Computed values

Calculations on monoclinic CdCu₂Ga₂Hg₃Mg₂Te₁₀ [C2, monoclinic] with r²SCAN yield a shear modulus of 17 GPa and a Young's modulus of 46 GPa.

With r2SCAN+rVV10, we obtain for α-sodium vanadium trioxide a density of 3.01 g/cm³, an energy above competing phases of -38 meV/atom and a cohesive energy of 5.44 eV/atom. In the lab, it shows a density of 2.91 g/cm³ (α, monoclinic, single crystal, calculated from measured cell, X-ray density).

Calculations on hexagonal Ca₃Mg₄Si₄Sr [P6̄m2, hexagonal] with r²SCAN yield a volume of 24.6 Å³/atom.

Calculations on rhombohedral Ag₃As₁₂KSi₆Sn₄ [R3m, rhombohedral] with HSE06 yield a theoretical band gap of 0.50 eV.

Calculations on tetragonal Al₄O₁₂Si₃ [I4̄2d, tetragonal] (temperature: 300) with r²SCAN yield a lattice thermal conductivity in its best direction at 300 K by the Boltzmann equation in r2SCAN of 23.24 W/(m K), a mean lattice thermal conductivity with one isotope of each element at 300 K by the Boltzmann equation in r2SCAN of 20.94 W/(m K), a share of the heat-carrying phonons' scattering that is by four-phonon collisions at 300 K by the Boltzmann equation in r2SCAN of 1.5 %, a free path beyond which half of the heat is carried at 300 K by the Boltzmann equation in r2SCAN of 86.2 nm, a lattice thermal conductivity along a at 300 K by the Boltzmann equation in r2SCAN of 23.24 W/(m K) and a lattice thermal conductivity along b at 300 K by the Boltzmann equation in r2SCAN of 23.24 W/(m K).

Calculations on tetragonal Hg₃S₂Se(100) [P4₂/mnm, tetragonal] with r2SCAN+rVV10 (remark: perhaps lowered by a distortion) yield a surface energy of 0.19 J/m2.

Calculations on tetragonal BiO₃Y [P4/nmm, tetragonal] with r2SCAN+rVV10 yield a density of 7.42 g/cm³, an energy above competing phases of 53 meV/atom and a cohesive energy of 5.69 eV/atom.

Calculations on monoclinic cesium metaniobate (CsNbO₃) [P2₁/c, monoclinic] with r²SCAN yield an electronic permittivity by r2SCAN of 3.39.

With r²SCAN, we obtain for Ag5Zn3Al3 [R3m] a density of 7.71 g/cm³, an energy above competing phases of 17 meV/atom, a cohesive energy of 2.72 eV/atom and a states at Fermi level of 0.24 per eV per atom.

With Boltzmann equation in PET-MAD, on a structure that the potential relaxed and DFT didn't, we obtain for ZnBe2Te3 [Cmc21] (temperature: 300) a share of the lattice thermal conductivity that is tunnelling between modes at 300 K by the Boltzmann equation in a learned potential of 0.49 %, a share of the heat-carrying phonons' scattering that is by four-phonon collisions at 300 K by the Boltzmann equation in a learned potential of 7.2 %, a free path beyond which half of the heat is carried at 300 K by the Boltzmann equation in a learned potential of 226.8 nm, a lattice thermal conductivity along a at 300 K by the Boltzmann equation in a learned potential of 15.48 W/(m K), a lattice thermal conductivity along b at 300 K by the Boltzmann equation in a learned potential of 17.55 W/(m K) and a lattice thermal conductivity along c at 300 K by the Boltzmann equation in a learned potential of 19.78 W/(m K).

With GGA-PBEsol, we obtain for orthorhombic SnTa₃(010) [Cmcm, orthorhombic] a surface energy of 1.11 J/m2.

Calculations on rhombohedral GaNOZn [R3m, rhombohedral] with r²SCAN yield a shear modulus of 76 GPa and a Young's modulus of 199 GPa.

Calculations on hexagonal Hf₂RhSb₃Ti₃(112̄2) [P6₃/mcm, hexagonal] with GGA-PBEsol yield a work function of 3.95 eV.

Calculations on monoclinic NaO₂Ru [C2/m, monoclinic] with r²SCAN (remark: the magnetic order is undecided) yield a magnetic moment of 0.25 μB/atom.

Calculations on tetragonal Mg₂O₂₄V₆Zn₇ [I4̄, tetragonal] with HSE06 yield a theoretical least direct gap of 4.55 eV, a density of 4.41 g/cm³ and an energy above competing phases of 43 meV/atom.

Calculations on rhombohedral MgN₄SiW [R3, rhombohedral] (treated as non-magnetic) with r²SCAN yield a formation energy of -0.93 eV/atom.

Calculations on triclinic AlBr₃H₈O₈Zn₃ [P1̄, triclinic] with r2SCAN+rVV10 yield a density of 3.65 g/cm³ and a cohesive energy of 3.76 eV/atom.

Calculations on orthorhombic GeS₂Y₃ [Immm, orthorhombic] with r²SCAN yield a mean ε2 of the transitions between bands from 800 to 2500 nm of 4.2, a mean absorption of a small sphere in water from 700 to 1350 nm of 15.3 μm² per μm³ and a mean absorption of a small sphere in water from 400 to 700 nm of 15.4 μm² per μm³.

Calculations on cubic barium metastannate [Pm3̄m, cubic] (temperature: 300, grain: 20) with HSE06 yield a lattice thermal conductivity in its best direction at 300 K by the Boltzmann equation in HSE06 of 7.97 W/(m K), a mean lattice thermal conductivity with one isotope of each element at 300 K by the Boltzmann equation in HSE06 of 8.05 W/(m K), a share of the heat-carrying phonons' scattering that is by four-phonon collisions at 300 K by the Boltzmann equation in HSE06 of 13.8 %, a free path beyond which half of the heat is carried at 300 K by the Boltzmann equation in HSE06 of 12.0 nm, a lattice thermal conductivity along a at 300 K by the Boltzmann equation in HSE06 of 7.97 W/(m K) and a lattice thermal conductivity along b at 300 K by the Boltzmann equation in HSE06 of 7.97 W/(m K). In experiments on it, the thermal conductivity is 9.7 W/(m K) (cubic, ceramic, 298 K).

Calculations on Mg2TeBr2 [R3m] with HSE06+D3 yield a theoretical least direct gap of 2.80 eV, a density of 4.37 g/cm³ and an energy above competing phases of 47 meV/atom.

Calculations on monoclinic AlF₅Sn [C2/m, monoclinic] with r²SCAN yield a volume of 13.7 Å³/atom.

Calculations on CaSb2O4 [C2/m] with r²SCAN yield a magnetic moment of 0.00 μB/atom.

Calculations on orthorhombic Ge₂Li₃Sn [Cmcm, orthorhombic] with rev-vdW-DF2 yield a density of 4.19 g/cm³, an energy above competing phases of 59 meV/atom and a states at Fermi level of 0.24 per eV per atom.

Calculations on monoclinic OSSb₂Se [C2/m, monoclinic] with HSE06+D3 yield a volume of 21.2 Å³/atom.